Q: What does r2SCAN+rVV10 give for a tetragonal PbTiO3(001) film (space group P4mm) between two short-circuited RuO2-terminated SrRuO3(001) electrodes (25 cation planes thick, ending in PbO, cubic perovskite SrRuO3 strained to fit the film, abrupt single-domain model, planes counted from the interface that the polarization points away from) (remark: not checked against measurements)?
A: The out-of-plane polar offset Δz(cation–anion) at cation plane 13 is 0.37 Å, the out-of-plane polar offset Δz(cation–anion) at cation plane 14 is 0.28 Å, the out-of-plane polar offset Δz(cation–anion) at cation plane 15 is 0.37 Å, the out-of-plane polar offset Δz(cation–anion) at cation plane 16 is 0.28 Å, the out-of-plane polar offset Δz(cation–anion) at cation plane 17 is 0.37 Å and the out-of-plane polar offset Δz(cation–anion) at cation plane 18 is 0.29 Å.